DFT results

Cu2In2TeS3 (space group C2, No. 5), (11-1) surface plane | r2SCAN+rVV10 | surface formation energy: 0.57 J/m²
NbPd7 (space group Cmmm, No. 65), (100) surface plane | DFT-r2SCAN | surface formation energy: 1.77 J/m²
Mg3ZnS4 (space group P-43m, No. 215), (211) surface plane | DFT-r2SCAN | surface formation energy: 0.89 J/m²
half-Heusler DyNiBi, (310) surface plane, ISPIN = 1 | DFT-r2SCAN | surface formation energy: 1.31 J/m²
V4AlC3 MAX phase, (10-10) surface plane | DFT-r2SCAN | surface formation energy: 2.14 J/m²
PrCrTeO6 (space group P-31c, No. 163), (10-13) surface plane | r2SCAN+U (remark: may be polar) | surface formation energy: 1.32 J/m²
InZr4Te8 (space group P-3m1, No. 164), (0001) surface plane | DFT-r2SCAN | surface formation energy: 0.05 J/m²
Nb2Co3Ga (space group P63/mmc, No. 194), (20-23) surface plane | DFT-r2SCAN | surface formation energy: 2.58 J/m²